Computed values

Crystal  Space group  System  Theory  Result
HfTa3Si2  Fmm2  -  r²SCAN  lattice constant a 5.085 Å; lattice constant b 8.896 Å; lattice constant c 8.771 Å
SrPt2GaAl  I-4m2  (100) facet, 6.3 Å film  WC  calculated band gap 0.00 eV